Calculated properties

With HSE, we obtain for cubic ordered InAs0.25P0.75 (Pm-3m) a formation energy of -0.01 eV/atom.
With PET-OMat-S (machine-learned potential), we obtain for triclinic Na2TlBiIBr5 (P1) a formation energy of -1.19 eV/atom.
With HSE, we obtain for Fe2Pd (Fd-3m) (remark: doubtful) a formation energy of -0.14 eV/atom.
With BEEF-vdW, we obtain for monoclinic LiO8 (C2/m) a formation energy of -0.29 eV/atom.
Calculations on hexagonal BaAu (P6_3/mmc) with GGA-PBEsol yield a formation energy of -0.59 eV/atom.
With DFT-LDA, we obtain for cubic MgAu4Sn (F-43m) a formation energy of -0.17 eV/atom.
Calculations on orthorhombic ordered Ga0.75Al0.25Sb (Amm2) with HSE yield a formation energy of -0.26 eV/atom.
Calculations on FrAgCu2Se2 (C2/m) with PBEsol+SOC (remark: doubtful: it includes the strain energy of another functional's geometry) yield a formation energy of -0.36 eV/atom.
Calculations on monoclinic TlZrS2Cl (P2_1/m) with BEEF-vdW yield a formation energy of -1.43 eV/atom.
Calculations on monoclinic CdAl2GeSbAs3 (Cm) with r²SCAN yield a formation energy of -0.31 eV/atom.
With optB86b-vdW, we obtain for trigonal Ba3Al3Ge2SbO14 (P321) (remark: doubtful: it includes the strain energy of another functional's geometry) a formation energy of -2.74 eV/atom.
Calculations on orthorhombic Ca2SnTe3 (Immm) with DFT-LDA yield a formation energy of -1.20 eV/atom.
Calculations on WAl (P4/nmm) with optB88-vdW (remark: doubtful: it includes the strain energy of another functional's geometry) yield a formation energy of -0.08 eV/atom.
Calculations on trigonal CaMgO2 (P3_121) with r²SCAN yield a formation energy of -2.89 eV/atom.
With DFT-LDA, we obtain for tetragonal Ag2ZnSnTe4 (I-4) a formation energy of -0.15 eV/atom.
With HSE, we obtain for orthorhombic YCoSn2 (Cmcm) a formation energy of -0.37 eV/atom.
Calculations on hexagonal GdCuO2 (P6_3/mmc) with HSE yield a formation energy of -2.42 eV/atom.
Calculations on monoclinic Ga4Al3N5As2 (Cm) with r2SCAN+D3(BJ) (remark: doubtful: it includes the strain energy of another functional's geometry) yield a formation energy of -0.66 eV/atom.
Calculations on tetragonal Ru2GeAl (P4/mmm) with r2SCAN+rVV10 yield a formation energy of -0.52 eV/atom.
With r²SCAN, we obtain for tetragonal MgBeSi2P4 (I-4) a formation energy of -0.44 eV/atom.
Calculations on rhombohedral La2RuSe (R-3m) with MACE-MPA-0 (machine-learned potential) yield a formation energy of -0.97 eV/atom.
With DFT-LDA, we obtain for orthorhombic ordered Zn0.75Hg0.25Se (Amm2) a formation energy of -0.49 eV/atom.
Calculations on hexagonal AgLuZn (P-62m) with SevenNet-l3i5 (machine-learned potential) (remark: doubtful: it relaxed to a cell whose proportions differ from the given one's by over 8%) yield a formation energy of -0.34 eV/atom.
With r²SCAN, we obtain for monoclinic Rh3Cu6In2Sn (C2/m) a formation energy of -0.18 eV/atom.
Calculations on cubic Ti2MoPt (Fm-3m) with LAK yield a formation energy of -0.70 eV/atom.
With SCAN+rVV10, we obtain for hexagonal Ti3CuN (P6_3/mmc) a formation energy of -0.85 eV/atom.
With rMS-RPBEl, we obtain for Zn4Mg2Se4TeS (Cm) (remark: doubtful: it includes the strain energy of another functional's geometry) a formation energy of -0.75 eV/atom.
With optB88-vdW, we obtain for tetragonal Hf3Zn2Sn (P4/mmm) a formation energy of -0.12 eV/atom.
With PET-OMAD-S (machine-learned potential), we obtain for orthorhombic La3Bi2Te (Immm) a formation energy of -1.07 eV/atom.
With rMS-RPBEl, we obtain for cubic Sc2C (Fd-3m) a formation energy of -0.52 eV/atom.
Calculations on trigonal PdInSb (P3m1) with HSE (remark: doubtful: it includes the strain energy of another functional's geometry) yield a formation energy of -0.33 eV/atom.
With GGA-PBEsol, we obtain for orthorhombic Al3BP3As (Pmm2) a formation energy of -0.34 eV/atom.